r2SCAN meta-GGA gives orthorhombic LaYPt2Ge4 in No. 71 an ε″ (interband, 0.5 eV) of 34, an ε″ (interband, 0.75 eV) of 28, an ε″ (interband, 1 eV) of 16, an ε″ (interband, 1.25 eV) of 18, an ε″ (interband, 1.5 eV) of 19 and an ε″ (interband, 2 eV) of 18.

r²SCAN+U+rVV10 shifted to the HSE06 gap gives monoclinic PaTiCl6 in No. 12 a refractive index in the long-wavelength limit of 1.90, an optical dielectric constant of 3.60, a refractive index n (λ = 589 nm) of 1.99, a Δn (long-wavelength limit) of 0.180, a birefringence (λ = 589 nm) of 0.294 and an optical absorption edge at 1 μm⁻¹ (direct transitions only) of 2.78 eV.

r2SCAN meta-GGA predicts that cubic Ra2MgUO6 in No. 225 has a hull distance of 0.0 meV per atom, an E_coh of 5.96 eV atom⁻¹, a ρ of 8.75 g/cc and an energy of formation including the spin-orbit interaction of -3.266 eV atom⁻¹.

r²SCAN+rVV10 gives tetragonal La2CoGaBi in No. 123 a Co quadrupolar coupling magnitude of 145 MHz, a highest Co NQR frequency of 31.2 MHz, a principal component of the electric field gradient at the gallium site of -26.0 ×10²¹ V/m², an asymmetry parameter of the electric field gradient at Ga of 0.00, a Ga quadrupolar coupling magnitude of 108 MHz and a highest Ga NQR frequency of 53.8 MHz.

r2SCAN meta-GGA predicts that orthorhombic V6CrNi in No. 65 has an electronic DOS at the Fermi energy of 0.89 per eV per atom.

r²SCAN+U shifted to the HSE06 gap gives RbMoF6 in Immm a real part of the refractive index for E ∥ a at 589 nm of 1.41, an index of refraction along b at a wavelength of 589 nm of 1.42 and a refractive index for 589 nm light polarised parallel to the c-axis of 1.41.

r²SCAN + spin-orbit coupling predicts that monoclinic RaNb2O6 in No. 14 has a SOC-induced valence-band spin splitting of 0.00 meV, an α (VB spin splitting) of 0.00 eV Å, a SOC-induced conduction-band spin splitting of 0.00 meV and a SOC-induced spin-splitting parameter α (conduction band) of 0.00 eV Å.

r2SCAN meta-GGA gives hexagonal La7Ir3 in No. 186 an absorption cross section per unit volume of a small sphere in water from 400 to 700 nm of 18 μm²/μm³ and an absorption cross section per unit volume of a small sphere in water from 700 to 1350 nm of 5.1 μm²/μm³.